Computed values

| Crystal | Space group | System | Method | Remark | Result |
|---|---|---|---|---|---|
| K2NiF4-type Ca2GeO4 | I4/mmm | - | r²SCAN with HSE06 band edges | - | p-type pinning level above the valence band edge 0.93 eV; n-type doping limit (E_CBM − EF) 1.10 eV |
| 4H-SiC | P63mc | C-on-Si antisite paired with As substituting for Si | hybrid DFT (HSE06) | - | pairing energy (> 0 is attractive) for Fermi energy at the valence band edge 0.11 eV; pairing energy (> 0 is attractive) for Fermi energy at mid-gap 0.11 eV; pairing energy (> 0 is attractive) for Fermi energy at the conduction band edge 0.11 eV; pairing energy (> 0 is attractive) for neutral defects 0.11 eV |
| hexagonal WFe2 | P63/mmc | dilute Nb dopant | DFT (r2SCAN) | it replaces W; with a chemical potential of 0.0 eV for the replaced atom | solution energy relative to the elemental solute -0.48 eV |
| K2NiF4-type Ca2SiO4 | - | Li substituting for Ca, growth conditions giving the lowest defect formation energy | r²SCAN with HSE06 band edges | further charges may be stable | formation energy for EF in the middle of the band gap -0.08 eV |
| ZnTe | - | Cl substituting for Te | hybrid DFT (HSE06) | the host may rearrange around Cl_Te(-1) | metastable ε(0/-) − Ev 1.27 eV; metastable Ec − ε(0/-) 0.96 eV |
| tetragonal AgCd2GaS4 | I-42m | (101) face, a half-occupied layer of Ag termination above S | DFT (r2SCAN) | - | computed surface gap 1.45 eV |
| Ca3Si2As4 | P21/c | (141) surface, ending in 3 Si over Si, from the bulk band edges | DFT (r2SCAN) | - | electron affinity (EA) 3.22 eV |
| half-Heusler ZrNiSn | - | vacancy on the Zr sublattice, growth conditions giving the lowest defect formation energy | r²SCAN with HSE06 band edges | further charges may be stable | defect formation energy ΔHD,q (q = 0, EF = EV) 3.48 eV; defect formation energy ΔHD,q (q = -1, EF = EV) 3.64 eV; defect formation energy ΔHD,q (q = -2, EF = EV) 4.17 eV; defect formation energy ΔHD,q (q = -3, EF = EV) 4.82 eV; defect formation energy ΔHD,q (q = -4, EF = EV) 5.59 eV |
| hexagonal LaMgPt | P-62m | (0001) face, Mg3Pt2 termination above La3Pt | DFT (r2SCAN) | - | workfunction 3.47 eV |
| tetragonal NiPt2 | I4/mmm | (103) face, NiPt2 termination above NiPt2 | DFT (r2SCAN) | - | average surface stress (fxx + fyy)/2 (positive in tension) 3.4 N/m |
| orthorhombic Zn2Ni11O13 | Immm | (011) face, a half-occupied layer of O termination above Ni, O, Ni, O, Ni, O, Zn, O, Ni, O, Ni, O, Ni, O and Ni, from the bulk band edges | r²SCAN+U | - | electron affinity (EA) 2.36 eV |
| enargite (Cu3AsS4) | - | Si substituting for As, growth conditions giving the lowest defect formation energy | r²SCAN with HSE06 band edges | further charges may be stable | defect formation energy ΔHD,q (q = -1, EF = EV) 0.29 eV |
| GeSeS | I-42d | random alloy | r²SCAN+rVV10 | - | heat of formation -0.34 eV atom⁻¹ |
| GdxY1−xAlO3 (x = 0.125) | Pnma | configurationally random alloy | DFT (r2SCAN) | - | heat of formation -3.63 eV atom⁻¹ |
| Mg2CdZnS4 | I-42m | (110) surface, ending in CdZnS2 over S, from the bulk band edges | DFT (r2SCAN) | - | electron affinity (EA) 3.92 eV |
| SrWxMo1−xO4 (x = 0.75) | I41/a | configurationally random alloy | DFT (r2SCAN) | - | cell volume per atom 14.7 Å^3/atom |